Simulation summary

Cu2HgSiSe3S [Cm, no. 8] by r2SCAN+rVV10 → LTC in the direction of easiest heat flow at 300 K from the phonon Boltzmann equation at the r2SCAN level 1.40 W m-1 K-1
Ge2Sb2Se5 [P-3m1, no. 164] by r2SCAN+rVV10 → modulus of rigidity 28 GPa, Young's modulus 68 GPa
t-ZrO2 by r2SCAN+rVV10 → modulus of rigidity 79 GPa, Young's modulus 208 GPa [experiment: Young's modulus 210 GPa (tetragonal, ceramic, approximate value, Y2O3-stabilised); ZrO2 (monoclinic, P21/c): shear modulus 97 GPa (polycrystal, extrapolated to zero porosity)]
Ga4GeSb2Se [I-42m, no. 121] by DFT (r2SCAN) → electron density-of-states effective mass 0.04 mₑ, hole density-of-states effective mass 1.08 mₑ, smallest splitting between the lowest and next conduction bands near the conduction band minimum 1.07 eV, electron effective mass in the lightest direction 0.05 mₑ, effective electron mass mn* in the direction of largest mass 0.05 mₑ, energy of the lowest opposite-spin conduction state above the conduction band minimum 0.00 eV
Ca2LuRuO6 [P2_1/c, no. 14] by DFT (r2SCAN) → mass density 6.04 g/cm³, formation energy ΔEcp relative to the most competing phases -9 meV atom⁻¹, atomisation energy per atom 5.93 eV atom⁻¹
ordered MgSnAs1.5P0.5 [C2, no. 5] by TASK → TASK-calculated energy separation between the lowest direct gap and the fundamental gap 0.00 eV
AgCd2GaO4 [I-4, no. 82] by hybrid DFT (HSE06) → cell volume per atom 15.0 Å3/atom
CaBi2Se4 [R-3m, no. 166] by an optimally tuned hybrid with spin-orbit coupling → theoretical bandgap energy 0.68 eV
ordered Mg0.75Hg0.25Se [P-43m, no. 215] by AMSET without the carriers' screening of phonons (r2SCAN's bands fitted to HSE06's, with spin-orbit coupling) → relative contribution of polar optical phonons to hole scattering in the pure crystal at 600 K 94 %, AMSET peak σS² along the most favorable axis divided by σS² along the least favorable axis at equal p-type doping and 600 K 1.0, p-type PF_max (AMSET, best axis, 600 K) 6.4 μW/(cm K²), electrical conductivity σ computed with AMSET for 10¹⁹ cm⁻³ hole doping at 600 K 6 S/cm, hole mobility at p = 10¹⁹ cm⁻³ and 600 K (AMSET) 4 cm2/V·s
HfCo2Si2(103) [I4/mmm, no. 139], spin-paired calculation by DFT (r2SCAN) → surface energy γ 2.15 J/m^2
ZnSbAs [R3m, no. 160] by DFT (r2SCAN) → second-largest principal plasma energy ħω_p as a fraction of the largest 0.87, integrated solar absorptance A_sol of an optically flat surface 26 %, light transmittance τv of a layer of thickness 10 nm under daylight illumination 14 %, plasmonic quality factor −ε1/ε2 at 633 nm 0.55, R(633 nm) 70 %, polarization-dependent reflectance difference (633 nm) 12 points
La3BiO7 [Cmcm] by hybrid DFT (HSE06) → theoretical bandgap energy 2.72 eV